r2SCAN+rVV10 run on OH-terminated amorphous InGaZnO₄ (6.9 OH nm⁻²), band of the Ga-O stretch of OH bonded to Ga (one mode per cell) at the reacting site after the step O-SiH3* + H2O → O-SiH2(OH)* + H2 (earlier: SiH3(NiPr2) binds at O-H and loses NiPr2 as HNiPr2), A_cell = 1.2 nm² (remark: such values missed their lab check in r2SCAN+rVV10; one small patch, and a learned potential made the glass; the product may have lower forms) finished: harmonic wavenumber = 609 cm-1, harmonic wavenumber after deuteration (H → D) = 576 cm-1
r2SCAN+rVV10 run on α-cristobalite SiO₂(101) surface with 4.9 single silanol groups per nm², band of the rock of CH3 bonded to C (mixed with the C-C stretch of CH3 bonded to C; the 3rd highest in wavenumber of 3 such; 2 modes per cell) at the reacting site after the step O-SiMe3* + AlMe2(OiPr) → O-AlMe(OiPr)* + SiMe4 (earlier: SiMe3(NMe2) binds at O-H and loses NMe2 as HNMe2), A_cell = 1.6 nm² (remark: such values missed their lab check in r2SCAN+rVV10; the product may have lower forms) finished: intensity-weighted ⟨ν̃_harm⟩ = 929 cm-1, harmonic wavenumber after deuteration (H → D) = 713 cm-1
r2SCAN+rVV10 run on bare Ru(0001), band of the antisymmetric W-F stretch of F bonded to Ru and W (the lower in wavenumber of 2 such; one mode per cell) at the reacting site before the step WF5* → WF4* + F* (earlier: WF6 dissociates at its bond to F), 1.0 nm² cell (remark: such values missed their lab check in r2SCAN+rVV10) finished: harmonic wavenumber = 411 cm-1
DFT (PBEsol) run on bare (110)-oriented Mo, band of the C-C stretch of CH3 bonded to C (mixed with the rock of CH3 bonded to C; O-C stretch of CH bonded to two C and O; the lower in wavenumber of 2 such; one mode per cell) at the reacting site after the step AlMe2(OiPr) → AlMe(OiPr)* + Me*, A_cell = 1.1 nm² (remark: such values missed their lab check in r2SCAN+rVV10; the product may have lower forms) finished: harmonic wavenumber = 900 cm-1
rev-vdW-DF2 run on hydroxylated (0001) surface of α-Al₂O₃ at a bridging OH coverage of 15.3 nm⁻², band of the bend of CH bonded to two C and Ru (mixed with the C-C stretch of CH2 bonded to two C; the 7th highest in wavenumber of 7 such; 3 modes per cell) at the reacting site after the step Ru(chd)(CO)3 → Ru(chd)(CO)2* + CO (chd = 1,3-cyclohexadiene), A_cell = 1.4 nm² (remark: such values missed their lab check in r2SCAN+rVV10; the product may have lower forms) finished: intensity-weighted ⟨ν̃_harm⟩ = 840 cm-1
RPBE at r2SCAN's lattice run on bixbyite yttrium sesquioxide, substitutional N impurity at the O site next to a substitutional Ge impurity at the Y site, charge +1, C1 symmetry, local vibrational mode: the highest of 4 (remark: its lab check passed, but had no case like this) finished: harmonic wavenumber = 646 cm-1
r2SCAN+rVV10 run on (0001) surface of β-Si₃N₄ bearing 6.0 NH₂ and 6.0 NH per square nanometer, band of the Si-N stretch of NH bonded to Hf and Si (one mode per cell) at the reacting site after the step N-H* + Hf(NEtMe)4 → N-Hf(NEtMe)3* + HNEtMe, A_cell = 1.5 nm² (remark: such values missed their lab check in r2SCAN+rVV10; the product may have lower forms) finished: harmonic wavenumber = 886 cm-1
DFT (PBEsol) run on bare buckled-dimer Ge(100)-p(2×2) surface, band of the skeletal bend at N bonded to two C and Ge (mixed with the Ge-N stretch of N bonded to two C and Ge; motion of the slab's own bonds; one mode per cell) at the reacting site after the step SiMe3(NMe2) → SiMe3* + NMe2*, A_cell = 1.3 nm² (remark: the product may have lower forms) finished: harmonic wavenumber = 323 cm-1
DFT (PBEsol) run on otherwise hydrogen-terminated Si(110) surface, band of the bend of SiH bonded to three Si (6 modes per cell) beside the reacting site before the step SiHCl3(g) → SiCl3* + H* (at two bonded surface atoms (bare Si and bare Si)), A_cell = 1.3 nm² finished: intensity-weighted ⟨ν̃_harm⟩ = 588 cm-1
DFT (r2SCAN) run on ZrSiO4 (I41/amd), P on Si's site next to interstitial H, charge 0, Cs symmetry, local vibrational mode: the 2nd highest of 5, a bend or wag of H across its bond to P finished: harmonic wavenumber = 1517 cm-1, ω_harm (¹⁶O→¹⁸O, one O at 1.63 Å from defect P) = 1514 cm-1
RPBE at r2SCAN's lattice run on wurtzite gallium mononitride, F interstitial defect next to a substitutional B impurity at the Ga site, charge -1, C3v symmetry, local vibrational mode: the 2nd highest of 7 finished: harmonic wavenumber = 816 cm-1
DFT (PBEsol) run on bare (111)-oriented Ir, band of the skeletal bend at C bonded to three Ir and O (mixed with the antisymmetric Ir-C stretch of C bonded to three Ir and O; skeletal bend at Ir bonded to C and 9 Ir; one mode per cell) at the reacting site after the step CoCp(CO)2 → Co(C5H5)(CO)* + CO*, A_cell = 1.0 nm² (remark: such values missed their lab check in r2SCAN+rVV10; the product may have lower forms) finished: harmonic wavenumber = 334 cm-1
DFT (PBEsol) run on hydroxylated hexagonal La2O3(0001), with 10.0 OH per nm², band of the Hf-O stretch of OH bonded to Hf and La (one mode per cell) at the reacting site after the step O-H* + O-HfCl3* → (O)2HfCl2* + HCl (earlier: HfCl4 binds at O-H and loses Cl as HCl), 1.2 nm² cell (remark: such values missed their lab check in r2SCAN+rVV10; one of several forms of this termination; the product may have lower forms) finished: harmonic wavenumber = 419 cm-1
DFT (r2SCAN) run on wurtzite zinc monoxide (P6₃mc), substitutional S impurity at the O site next to a substitutional N impurity at the O site, charge +2, C1 symmetry, local vibrational mode: the 2nd highest of 4, shared by the defect's S and N, in a phonon gap (remark: its lab check passed, but had no case like this) finished: harmonic wavenumber = 369 cm-1, harmonic wavenumber after ¹⁴N → ¹⁵N isotopic substitution at the defect N atom = 364 cm-1, harmonic frequency with ³⁴S substituted for the defect's ³²S = 368 cm-1
r2SCAN+rVV10 run on bare monoclinic ZrO2(-111), gain peak (mostly the antisymmetric deformation of CH3 bonded to Si) in the infrared difference spectrum (after less before, reacting groups only, field normal to the surface, 20 cm-1 line width) of the step SiMe3(NMe2) → SiMe3* + NMe2*, 1.3 nm² cell (remark: such values missed their lab check in r2SCAN+rVV10; the product may have lower forms) finished: harmonic wavenumber = 1453 cm-1
DFT (PBEsol) run on bare (111)-oriented Al, band of the C-C stretch of CH bonded to two C and Ru (the lower in wavenumber of 2 such; one mode per cell) at the reacting site after the step RuCp2 → Ru(C5H5)* + C5H5*, A_cell = 1.1 nm² (remark: such values missed their lab check in r2SCAN+rVV10; the product may have lower forms) finished: harmonic wavenumber = 1107 cm-1
HSE06 at r2SCAN's lattice run on CuAu-type InGaAs₂, H interstitial defect next to a substitutional S impurity at the As site, In and Ga in alternate (001) planes (the real alloy is mostly random), charge 0, Cs symmetry, local vibrational mode: the 2nd highest of 5, a bend or wag of H across its bond to Ga finished: harmonic frequency calculated in the 64-atom host supercell with one k-point = 770 cm-1
DFT (PBEsol) run on hydroxyl-terminated monoclinic HfO₂(1̄11) with 2.3 terminal and 2.3 bridged OH per nm², band of the O-H stretch of hydrogen-bonded OH bonded to two Hf (the highest in wavenumber of 3 such; one mode per cell) at the reacting site after the step O-H* + TaCl5 → O-TaCl4* + HCl, A_cell = 1.3 nm² (remark: such values missed their lab check in r2SCAN+rVV10; the product may have lower forms) finished: harmonic wavenumber = 3175 cm-1
DFT (r2SCAN) run on sphalerite zinc monoselenide, Se monovacancy next to a substitutional N impurity at the Se site, charge -1, Cs symmetry, local vibrational mode: the 3rd highest of 4, mainly a stretch of Zn-N (remark: the structure may be metastable in r2SCAN) finished: harmonic wavenumber = 510 cm-1, harmonic frequency calculated in the 64-atom host supercell with one k-point = 512 cm-1, harmonic wavenumber after ¹⁴N → ¹⁵N isotopic substitution at the defect N atom = 495 cm-1
r2SCAN+rVV10 run on pristine β-Ga₂O₃(010), band of the symmetric Si-C stretch of CH3 bonded to Si (one mode per cell) at the reacting site after the step SiMe3(NMe2) → SiMe3* + NMe2*, A_cell = 1.4 nm² (remark: such values missed their lab check in r2SCAN+rVV10; the product may have lower forms) finished: harmonic wavenumber = 625 cm-1, harmonic wavenumber after deuteration (H → D) = 556 cm-1